Compound & Symmetry & Theory & Remark & Result \\
\hline
Ni6AlSe2 & No. 107 & vdW-DF & doubtful: the average over energy may be far from the value at the Fermi level itself, and can even change the other way & DOS within ~0.2 eV of EF 0.650 states/eV per atom \\
Nb4MoSi3C8 & No. 156 & LDA & - & DOS within ~0.4 eV of EF 0.470 states/eV per atom \\
InGa3As2Sb2 & Pmm2 & HSE & doubtful: it includes the strain energy of another functional's geometry & formation energy from the elements -0.30 eV/atom \\
PaAsSe & No. 129 & mBEEF & doubtful & formation energy from the elements -1.08 eV/atom \\